| formula | symmetry | case | functional | remark | result | experiment |
|---|---|---|---|---|---|---|
| monoclinic Ga2S3 | Cc | - | DFT (r2SCAN) | - | high-frequency dielectric constant 5.57; lowest optical phonon frequency at Γ 74 cm-1; highest zone-centre vibrational frequency including the LO shift 428 cm-1 | Ga2S3 (γ, F-43m): electronic permittivity = 5.8 (298 K, infrared reflectivity) |
| MgGeTeO6 | P312 | (0001) surface | r2SCAN+rVV10 | - | surface energy per unit area 1.1 J/m^2 | - |
| Fe2LuSi2 | I4/mmm | - | DFT (r2SCAN) | - | volume per atom 15 Å3/atom | - |
| Zn2La3 | P4/mbm | - | DFT (r2SCAN) | - | compression modulus 38 GPa | - |
| NaMg4P3 | R-3m | interstitial Cu | DFT (r2SCAN) | may include the filling of a band | binding energy of an extra copper atom to the host lattice -1.31 eV | - |
| Li2CuO2 | Immm | (011) surface | DFT (r2SCAN) | on (011), nearest to Li and O | Ea(H2* dissociation, r2SCAN) 1.07 eV; r2SCAN E_act for surface dissociation of H2 (gas-phase initial state) 0.985 eV; transition-state energy ETS for dissociative adsorption of H2 (r²SCAN) 0.98 eV | - |
| Al3Hf2C4 | P63/mmc | interstitial He | DFT (r2SCAN) | - | binding energy of an extra helium atom to the host lattice -2.10 eV; lattice volume expansion due to a single helium interstitial 3.2 Å3; He-induced change in net cell magnetic moment (one atom added) 0.00 μ_B | - |
| InPtSc(30-32) surface | P-62m | - | DFT (r2SCAN) | - | work function 4.0 eV | - |
| Na2O | Fm-3m | (111) surface | the study of adsorption in HSE06+D4 (starting from r2SCAN's structures) | at this coverage | H* adsorption energy ΔE_ads (hybrid DFT, HSE06+D4) -0.36 eV | - |
| PaOs | Pm-3m | - | DFT (r2SCAN) | - | heat of formation -0.2 eV/atom | - |
| BaCa11O12F12 | P1 | - | DFT (r2SCAN) | - | shear modulus 39 GPa; elastic modulus (E) 102 GPa | - |
| Y6Mg5Sn | Cmmm | (132) surface | DFT (r2SCAN) | - | surface energy per unit area 1.0 J/m^2 | - |